First-principles data

strontium-doped HfO₂ in the polar Pca2_1 phase, Sr on 3.12% of cation sites with compensating V_O on 1.56% of O sites, (001) film at +1% biaxial strain, one quasi-random Hf31SrO63 cell
functional: LDA
remark: not checked against measurements
a-axis lattice parameter: 5.245 Å
cell length b: 5.032 Å
c-axis lattice parameter: 4.987 Å

MoBr₂ on Mo(321)
functional: optB88-vdW//rev-vdW-DF2
remark: the same calculation in rev-vdW-DF2 missed its lab check; some starts fell apart, so it may be short-lived
E_form (ref. Mo(s), HBr(g), H₂(g)): -4.41 eV

Al(Me-amd)(CH3)2 adsorbed on Rh(111), Me-amd: N,N'-dimethylacetamidinate
functional: rev-vdW-DF2
remark: some starts fell apart, so it may be short-lived
shortest Al-Rh distance (adsorbate Al, surface Rh): 2.44 Å
shortest C-Rh distance (adsorbate C, surface Rh): 2.18 Å
shortest N-Rh distance (adsorbate N, surface Rh): 2.08 Å
longest intra-adsorbate Al-C bond length: 2.29 Å
adsorbate Al–N bond length: 2.03 Å
longest intra-adsorbate C-N bond length: 1.48 Å

Ga(OH)₂(H₂O)–NH₂ + H2O (aqueous Ga–N cleavage, GaN cluster model), 3 further explicit waters, in pure water, hydrolysis
functional: ωB97M-V/SMD//B3LYP-D4
remark: this method missed its lab check; includes the metal's uptake of water; the metal may hold too few waters
electronic energy ΔE of the prereaction complex referenced to the free reactants: -45.3 kJ mol⁻¹
electronic barrier to Ga–N bond scission measured from the separated reactants: 1.0 kJ mol⁻¹
electronic energy of the post-reaction complex with respect to the separated reactants: -44.8 kJ mol⁻¹

NH₃ adlayer on the W(110) surface, 1.14 nm² cell
functional: rev-vdW-DF2
work function at an adsorbate density of 7.0 nm⁻²: 2.44 eV
Bader net charge per adsorbed species (mean) at 7.0/nm²: -0.10 e

(111)-oriented TiN with O on every N site of the next growth layer and H attached to one of every three such O atoms, C atom (in C4H12N, which has no bond to the surface; bonded to 3 H and C) of reacted BuNH2 (turned into C4H12N (with H from the slab, with no bond to the surface)), coverage 1.08 per nm²
functional: r2SCAN ΔSCF on r2SCAN+rVV10 geometries
remark: not checked against measurements; an idealized termination; other products may be lower
initial-state part of the C 1s shift (relative to C bonded to 3 H and C in gaseous BuNH2, after adding the adsorbate-free surface's work function): 0.73 eV

sinoite (Si₂N₂O), Zn_Si defect, charge +1, spin 3/2, about C1 symmetry, nucleus: Si with 1 O at 1.61 Å and 3 N at 1.70 to 1.75 Å, 3.36 Å from the atom with the most spin, mean of 3 alike
functional: r2SCAN on HSE06 geometries
remark: not fully relaxed
N↑ − N↓ in the atom's Voronoi cell: -0.003 electrons

Al₃Ti (space group I4/mmm), Ru_Al defect, the 2b Al site, D022 structure
functional: r2SCAN
remark: not checked against measurements
relative formation energy of Ru (most stable site = 0) under extreme Al-rich conditions, at which a native defect forms at no energy cost: 3.25 eV
relative formation energy of Ru (most stable site = 0) under extreme Ti-rich conditions, at which a native defect forms at no energy cost: 0.66 eV
formation energy above that of the most favorable Ru site, for chemical potentials at the middle of their allowed range: 1.93 eV

chlorine-passivated (2×1) reconstruction of the silicon (001) surface, outside the reaction site, reaction SiH2(g) → SiH2* (addition to dangling bonds; the Si atom bridges the two sites) at the two atoms of one dimer (bare Si and bare Si), 2.36 nm² cell
functional: r2SCAN+rVV10
product Si-Si bond distance (shorter of the two bonds formed): 2.32 Å
final-state Si–Si bond length for the longer of the two newly formed bonds: 2.32 Å

oxygen vacancy (V_O) in amorphous indium gallium zinc oxide with In:Ga:Zn = 4:2:3, 168-atom sample no. 5
functional: DD-PBE0 + transition-state theory with r2SCAN prefactors
remark: a learned potential made the glass; not checked against measurements
log10 of the defect diffusion coefficient in cm²/s for charge state +2 at 100 °C: -22.2
log10 of the defect diffusion coefficient in cm²/s for charge state +2 at 200 °C: -17.7
log10 of the defect diffusion coefficient in cm²/s for charge state +2 at 300 °C: -14.7
log10 of the defect diffusion coefficient in cm²/s for charge state +2 at 400 °C: -12.7

glassy Al₃O₃N, one He atom, at one cell's bottleneck, in a ring of 4 Al, 1 N and 3 O atoms, centred 1.7 Å from the nearest atom of the undisturbed glass, closest contact He to Al 1.87 Å
functional: PBE0-D3(BJ) on r2SCAN+rVV10 geometries
remark: not checked against measurements; a learned potential made the glass
permeation energy barrier ΔE_perm (top of the easiest pathway through the glass, with the free gas as zero): 1.83 eV
diffusion barrier (highest point on the lowest-barrier path through the glass, relative to the lowest-energy site): 1.51 eV

amorphous TiO₂ surface with an OH density of 4.1 nm⁻², reaction OH* + Hacac → acac* + H2O (Hacac = acetylacetone (enol)), 1.46 nm² cell
functional: r2SCAN+rVV10
remark: not checked against measurements; one patch of a glass that a learned potential made
reaction energy with the products still adsorbed, referenced to the separated reactants: -1.36 eV
overall reaction energy, separated reactants to separated products: -0.07 eV
reaction energy from the separated reactants to the separated products, with the surface annealed: -0.50 eV
gaseous product desorption energy: 1.30 eV

N_O in low-density a-InGaZnO₄ (5.53 g/cm³), at an O site originally bonded to In at 2.13 Å, In at 2.16 Å, In at 2.22 Å, In at 2.34 Å
functional: HISS
remark: a learned potential made the glass; not checked against measurements, and a related check on crystals missed; a single hole may be bound too weakly; one site in one model
correlation energy U including structural relaxation: 0.29 eV

bare monoclinic HfO2(-111), Cl atom (bonded to 3 Hf of the surface) of the adsorbed product of the step HfCl3* → HfCl2* + Cl* (earlier: HfCl4 dissociates at its bond to Cl), coverage 0.76 per nm²
functional: r2SCAN ΔSCF on r2SCAN+rVV10 geometries
remark: not checked against measurements; the product may have lower forms
Cl 2p3/2 CLS vs. Hf-bonded Cl in gas-phase HfCl₄: -2.35 eV
Cl 2p3/2 CLS in the initial-state approximation, relative to Cl bonded to Hf in isolated HfCl₄ molecules: -0.96 eV
final-state contribution to the Cl 2p3/2 core-level shift relative to Cl bonded to Hf in gas-phase HfCl₄: -1.39 eV

gaseous Zn(nPr)2
functional: PBE0-D3(BJ)
molecular dipole moment: 0.16 D
E_HOMO: -6.50 eV
calculated HOMO/LUMO gap, ΔEH-L: 6.24 eV
zero-point vibrational energy: 487.8 kJ mol⁻¹
S° at T = 298 K: 422 J/(mol K)
harmonic wavenumber of the strongest infrared band: 3091 cm-1

SiO₂ film on the Si(001) substrate, Si atom (bonded to 1 F at 1.57 Å and 3 O at 1.60 Å; bonded to the added F; 3.7 Å into the amorphous SiO2 from the interface) at an O dangling bond (backed by one Si) with F in place of the O (charge 0; 3.9 Å into the amorphous SiO2 from the interface) in a stack
functional: r2SCAN ΔSCF on HSE06 geometries
remark: atoms' shifts narrowly missed their lab check; one small model of the interface; the frozen core made Si's shifts 12% too large in test molecules
Si 2p CLS vs. the same atom with the defect absent: 0.65 eV

oxidative addition reaction Pt(CH₂CHCH₂)₂ + H₂ → PtH₂(CH₂CHCH₂)₂ in the gas phase
functional: ωB97M-V//ωB97X-D3(BJ)
remark: this method missed its lab check on transition metals' reaction enthalpies
ΔH of reaction at 298 K: 35.4 kJ mol⁻¹
reaction Gibbs free energy (T = 100 °C, p = 1 bar): 79.7 kJ mol⁻¹
reaction Gibbs free energy (T = 200 °C, p = 1 bar): 91.9 kJ mol⁻¹
reaction Gibbs free energy (T = 300 °C, p = 1 bar): 104.3 kJ mol⁻¹
reaction Gibbs free energy (T = 400 °C, p = 1 bar): 116.8 kJ mol⁻¹

product-complex minimum on the gas-phase potential energy surface for MoF₆ + Si(NH₂)₃ → MoF₅ + SiF(NH₂)₃, doublet; second reactant: a molecular model of a K centre, which is a threefold Si with an unpaired electron; surface modeled: silicon nitride
functional: PBE0-D3(BJ)//ωB97X-D3(BJ)
remark: not checked against measurements
enthalpy relative to the separated reactants at 298 K: -432.8 kJ mol⁻¹

isolated Ru adatom on Ta(110) with 25% Ag in the top layer
functional: r2SCAN+rVV10
remark: the added element's arrangement is assumed
minimum adatom–Ta distance in the ground-state adsorption geometry: 2.42 Å
zad − z_top(clean) at the lowest-energy site: 1.62 Å
Bader charge at the lowest-energy site: -0.89 e
magnitude of the adatom's Hirshfeld magnetic moment (spin only) at the lowest-energy site: 0.00 μ_B

HCOOH(ads) → COOH(ads) + H(ads) on the Cu(111) surface
functional: harmonic transition-state theory on rev-vdW-DF2
remark: this method missed its lab check on barriers
log₁₀ of the forward rate constant kf (s⁻¹) at 200 °C: 1.6
log₁₀ of the forward rate constant kf (s⁻¹) at 300 °C: 3.5
log₁₀ of the forward rate constant kf (s⁻¹) at 400 °C: 4.8
log10 of the site-normalized backward rate constant in s⁻¹ at unit coverages, 300 °C: 6.7
reactive sticking coefficient at 300 °C (log10): -9.0

amorphous phase of In-Ga-Zn-O with 1:2:1 cation stoichiometry, O atom (bonded to 2 In, 1 Ga and 1 Zn; 3.00 Å from the defect) at an O vacancy holding two H (charge 0; as two H on metals; the missing O was bonded to 1 Ga and 3 Zn; nearest metals Zn at 1.7 Å, Zn at 1.9 Å, Zn at 1.9 Å, Ga at 2.4 Å and In at 3.5 Å)
functional: r2SCAN
remark: not checked against measurements; a learned potential made the glass; includes a lasting rearrangement of the glass; with the core hole its sign may differ
O 1s XPS binding energy shift (initial-state approximation) referenced to the mean of all O sites in the defect-free film: 0.22 eV
initial-state O 1s core-level binding energy shift relative to the same atom in the defect-free structure: -0.08 eV

Si(110)/SiO₂/HfO₂ system, Si dangling bond (backed by three Si, a centre of the Pb family) near the interface, 0.9 Å into the Si from interface 1, the upper (110) face of Si against SiO2, total charge 0, reaction: Si• + H2 → Si-H + H
functional: RPBE + transition-state theory with a kT/h prefactor
remark: one path at one site in one model; the released atom ends up bonded, not free; the same calculation in HSE06 missed its lab check
log10(kf/s⁻¹) with zero-point energy correction at 125 °C: -3.5
log10(kf/s⁻¹) with zero-point energy correction at 400 °C: 3.4
log10(k_reverse [s⁻¹]) at 125 °C, incl. ZPE: 1.3
log10(k_reverse [s⁻¹]) at 400 °C, incl. ZPE: 6.3

H-precovered GaN(000-1), reaction SiH4(g) + H* → SiH3* + H2(g) (exchange with a surface group; the molecule's H atom bonds to the surface group's H atom, and the rest of the molecule stays on the surface) at a surface N atom, H on three top atoms in four, 1.05 nm² cell
functional: rev-vdW-DF2//r2SCAN+rVV10
remark: not checked against measurements
forward reaction barrier from the adsorbed state: 0.72 eV
TS energy vs. separated reactants: 0.39 eV
reverse barrier height with respect to the products in their adsorbed state: 0.75 eV
maximum uphill energy along the full pathway through desorption, from any state to any later one: 0.72 eV

reaction Al(CH3)(Cp)* → Al(CH3)* + (Cp)* on Al-terminated Al3Ta(110)
functional: RPBE//rev-vdW-DF2
remark: this method puts whole depositions too far uphill
energy change of the surface reaction, each species adsorbed on its own: -0.06 eV

silicon vacancy (V_Si) in the vicinity of the Si(001)-Si₃N₄ interface, 2.5 Å into the Si from interface 2, at a site bonded to 4 Si
functional: TASK
remark: one site in one model; shallow levels aren't counted; includes a wider rearrangement of the stack
preferred charge state for a Fermi level at the Si valence-band edge: 0.00 e
stable charge state with the Fermi level at the conduction band minimum of Si: -1 e

aqueous-phase reaction between H₂O₂ and Si(GeH₃)₃(OSiH₃) forming H₂O and Si(GeH₃)₂(OGeH₃)(OSiH₃), undissociated molecules at 1 mol/L in pure water, no explicit solvent
functional: r2SCAN-D4/SMD//B3LYP-D4
remark: checked against only a few measurements
ΔG at 25 °C: -435.9 kJ mol⁻¹

gas-phase bond fission of CH₂F₂ yielding CHF₂ + H
functional: CCSD(T)//ωB97X-D3(BJ)
remark: not checked against measurements
dissociation energy at 0 K: 4.32 eV

TaC (space group Fm-3m), F trapped at a vacancy of C, F next to 6 Ta and 12 C
functional: r2SCAN
remark: rough, from a coarse k-mesh
Ω_rel: 4.7 Å^3

amorphous SiO₂ surface with an OH density of 4.1 nm⁻², reaction O-[C6H15Si]* + Hf(NMe2)4 → O-Hf(NMe2)3* + [C6H15Si]NMe2 (Hf(NMe2)4 = tetrakis(dimethylamido)hafnium) at a full inhibitor layer of butyl(dimethylamino)dimethylsilane (bound by SiMe2(nBu)(NMe2) + H* → SiC6H15* + C2H7N; 2.1 per nm²), 1.45 nm² cell
functional: ωB97M-V//r2SCAN+rVV10
remark: not checked against measurements; one patch of a glass that a learned potential made; the separated products may be too high; the slab has a lower form
overall reaction energy, separated reactants to separated products: 0.37 eV

unsupported (010) nanosheet comprising 2 cationic layers of m-ZrO₂ (P21/c), bare
functional: r2SCAN+rVV10
remark: not checked against measurements; it may have no barrier to the lower form; only metastable; the k-mesh can miss a band edge
depth of the bulk conduction band minimum below the higher of the two surface vacuum levels: 3.44 eV
electron affinity measured from the bulk EC to the lower of the two surface vacuum levels: 3.40 eV

gaseous GaF2Br
functional: r2SCAN+rVV10
dimerisation energy per dimer, negative if bound: -1.82 eV

reaction Ru(PhEt)(chd)* + O* → Ru(PhEt)* + cyclo[CH(O)CH2CH2CHCHCH]* on Ru(0001) precovered with 7.5 O per nm², 1.59 nm² cell, PhEt: ethylbenzene, chd: 1,3-cyclohexadiene
functional: RPBE//rev-vdW-DF2
remark: the clean surface's value is doubtful; only an estimate, as no saddle converged; the clean surface's cell may differ in width; it binds differently on the clean surface
ΔEa,app (covered − clean), with gas-phase reference states: 1.47 eV